Calculated properties

We ran revPBE on TaNb2Co3Ge2Si in Amm2 and found that its net magnetic moment is 0.1 μB per atom.
When CoPd2Ni in Cmmm is calculated with rVV10, the net magnetic moment is 0.8 μB per atom.
We ran DFT (PBE) on the Na2CoRuO4(010) surface in C2/m (t_film = 7.6 Å) and found that its net magnetic moment is 0.6 μB per atom.
When MnMoN2 in P63/mmc is calculated with DFT (r2SCAN), the net magnetic moment is 0.7 μB per atom.
When Fe3Pt3SbAs2 in P-62m is calculated with WC, the net magnetic moment is 0.9 μB per atom.
We ran DFT (PBE) on Ni2HfTiO6 in R3 and found that its net magnetic moment is 0.4 μB per atom.
When the (11-20) surface of NiAg in P-6m2 (6.8 Å film) is calculated with DFT (PBE) (remark: doubtful), the net magnetic moment is 0.3 μB per atom.
When PtFeNi6 in Fm-3m is calculated with DFT (PBEsol), the net magnetic moment is 0.9 μB per atom.
When the PdNi(100) surface in C2/m (t_film = 8.5 Å) is calculated with DFT (LDA), the net magnetic moment is 0.5 μB per atom.
We ran rVV10 on a sheet of NiPS4 in C2/m (layer count 1) and found that its net magnetic moment is 0.2 μB per atom.
We ran DFT (r2SCAN) on a (100) film of CoCuAl (about 7 Å thick, with Sn for the outermost Al) and found that its net magnetic moment is 0.5 μB per atom.
When a (110) film of iron platinum (~8 Å thick, outermost Fe replaced by Co) is calculated with vdW-DF-cx, the net magnetic moment is 1.4 μB per atom.
We ran DFT (PBE) on TaCo2Cu in P3m1 and found that its net magnetic moment is 0.8 μB per atom.
We ran DFT (r2SCAN) on NiCu in P-6m2 and found that its net magnetic moment is 0.1 μB per atom.
When a (001) film of gadolinium mononitride (~12 Å thick, outermost Gd replaced by Y) is calculated with DFT (LDA), the net magnetic moment is 2.1 μB per atom.
We ran DFT (PBEsol) on the (001) surface of MnSe2 in Pa-3 (5.8 Å film) (remark: not the ground state) and found that its net magnetic moment is 1.0 μB per atom.